Computed values

intermediate in the aqueous cleavage of the Si-Si bond of Si(OH)3-SiH2SiH3 (a cluster model of silicon) by HF2⁻, 3 further explicit waters, etchant at 1 mol/L, associative path; at this point: adduct by B3LYP-D4/C-PCM → length of the Si–Si bond to the leaving group 2.351 angstrom, Si-F bond length (entering group) 1.766 angstrom, angle subtended at the central atom by the added group and the leaving group 87 deg
OH-terminated amorphous InGaZnO4 (6.9 OH nm⁻²), band of the O-H stretch of OH bonded to Ga (one mode per cell) at the reacting site after the step O-Si(SiCl3)Cl2* + H2O → O-Si(SiCl3)Cl(OH)* + HCl (earlier: Si2Cl6 binds at O-H and loses Cl as HCl; SiCl3 = trichlorosilyl), 1.2 nm² per periodic cell by rev-vdW-DF2 (remark: not checked against measurements; one small patch, and a learned potential made the glass; the product may have lower forms) → IR intensity per cell from the dynamic dipole normal to the surface 5.4 km/mol
pre-reaction complex of the gas-phase ligand exchange Ti(CH3)Cl3 + AlH(CH3)2 → TiHCl3 + Al(CH3)3, calculated as a singlet by PBE0-D3(BJ)//ωB97X-D3(BJ) (remark: not checked against measurements) → enthalpy at 298 K with respect to the infinitely separated reactants -94.6 kJ/mol
Ge(111), with one H on each top Ge atom, etch step (*Ge)GeH2(OH) + HCl(g) → *GeH + GeH2Cl(OH)(g) (HCl breaking the last Ge-Ge back bond), 1.25 nm² cell by r2SCAN+rVV10 → Δμ⊥ per cell (initial surface → TS, outward positive) -0.10 e Å, TS Hirshfeld charge (reacting Cl atom) -0.26 e, TS Hirshfeld charge (reacting H atom) -0.03 e, Δμ per cell along the outward normal (final minus initial surface, any gaseous product removed) 0.14 e Å